orthorhombic Ba₂TaOS₃ in Immm / DFT (r2SCAN) / R(450 nm) 24 % / R(550 nm) 20 % / R(633 nm) 15 % / R(650 nm) 15 %
orthorhombic Sr₂CaPt₂ in Immm / DFT (r2SCAN) / R(450 nm) 36 % / R(550 nm) 41 % / R(633 nm) 49 % / R(650 nm) 49 %